{"formula": "KNa2AuSe2", "sg": "Pnnm", "xc": "WC", "remark": "doubtful: it relaxed to a cell whose proportions differ from the given one's by over 8%", "softest optical mode frequency at q = 0 (negative if unstable) [cm⁻¹]": 35.98}
{"formula": "N4TaTi2Zr", "sg": "R3m, rhombohedral", "xc": "GGA-PBEsol", "softest optical mode frequency at q = 0 (negative if unstable) [cm⁻¹]": 115.2}